compound; case; theory; remark; core-level Pt 4f7/2 binding energy (from the Fermi level, calibrated to one measured line) [eV]; core-level Pt 4f7/2 binding-energy shift (relative to the substrate's own line) [eV]
clean Pt(111); "surface Pt atom (bonded to 9 Pt, and to C of the adsorbate; 0.2 Å above the adsorbate-free surface's top heavy atom) beside intact adsorbed pyridine, areal coverage of 0.94 per square nanometer"; PBEsol ΔSCF on r2SCAN+rVV10 geometries; its lab check passed, but had no case like this; 71.23; 0.17